vdW-DF2 predicts that Nb2CSi (Imm2) has a mean atomic volume of 14.0 A^3/atom.